| Crystal | Symmetry | Case | Method | Result |
|---|---|---|---|---|
| Ag₃Cu₂NiSn₂ | R3m, #160 | at 12 gigapascals | LAK | density of states within about 0.2 eV of the Fermi energy 0.314 states/eV per atom |
| BVSi₂ | R3m, #160 | at 2 gigapascals | GGA-PBEsol | density of states within about 0.2 eV of the Fermi energy 0.446 states/eV per atom; average electron speed at the Fermi level 4.686 10⁵ m/s |